tetragonal WZr2Si2 in P4/mbm was studied in vdW-DF-cx, where its density of states within about 0.2 eV of the Fermi energy equals 0.337 states/eV per atom. TiMoCAs in P-6m2 (on the lattice of TiNbCAs) was studied in HSE06, where its density of states within about 0.2 eV of the Fermi energy equals 0.338 states/eV per atom. Pt2Mo-type Ni2V in Immm (-1.6% (001) biaxial strain) was studied in r2SCAN, where its density of states within about 0.2 eV of the Fermi energy equals 0.768 states/eV per atom, its average Fermi velocity equals 3.790 10⁵ m/s, its strain energy equals 8.170 meV per atom and its average in-plane stress (tensile positive) equals -7.616 GPa. monoclinic AgCuIn2 in Pm was studied in LDA, where its density of states within about 0.2 eV of the Fermi energy equals 0.338 states/eV per atom.